SrBi2S4 in R-3m, No. 166 by r2SCAN+rVV10 → formation energy per atom -0.99 eV atom⁻¹